DFT results

| Compound | Functional | Remark | Log10 of the rate constant in cm³ molecule⁻¹ s⁻¹ (100 °C, high-pressure limit) | Log10 of the rate constant in cm³ molecule⁻¹ s⁻¹ (200 °C, high-pressure limit) | Log10 of the rate constant in cm³ molecule⁻¹ s⁻¹ (300 °C, high-pressure limit) | Log10 of the rate constant in cm³ molecule⁻¹ s⁻¹ (400 °C, high-pressure limit) |
|---|---|---|---|---|---|---|
| SiH₃Br + AlH₃ → SiH₄ + AlH₂Br (gas-phase ligand exchange) | transition-state theory with Eckart tunneling on ωB97M-V//ωB97X-D3(BJ) | not checked against measurements; overstated, as the saddle lies below the reactants | -13.5 | -13.3 | -13.1 | -13.0 |